First-principles data

compound	system	functional	Ea relative to separately adsorbed reactants [eV]
reaction Ru(cymene)(tmm)* + O* → Ru(cyclo[C(CH(CH3)2)CHCHC(CH2)CHCH])(tmm)* + OH* on Ru(0001)	cymene: p-cymene, tmm: trimethylenemethane	RPBE//rev-vdW-DF2	1.47
reaction hfac* + O* → CF3C(O)CC(CF3)O* + OH* on Rh(111)	hfac: hexafluoroacetylacetonate	RPBE//rev-vdW-DF2	1.03